rev-vdW-DF2 gives SiH3Cl adsorbed on the bare (0001) facet of Ru (coverage 0.99 per nm², reacted: split into SiCl (on Ru) and 3 × H (on Ru), 3 Si-H bonds opened) a minimum Si-Ru distance between adsorbate Si and surface Ru of 2.35 Å.
rev-vdW-DF2 predicts that SiH2SiH2 adsorbed on Ru/Si-terminated CsCl-type RuSi(110) (remark: a bond is so stretched that an adsorbate may be little more than its pieces) has a nearest surface Ru distance from adsorbate Si of 2.45 Å, a shortest silicon-silicon bond from adsorbate to surface of 2.93 Å and a d(Si–H) in the adsorbate of 1.50 Å.